Simulation summary

Task: estimate the optPBE-vdW result for K4Li4TeSe3 (Pm).
Answer: enthalpy of formation -1.22 eV/atom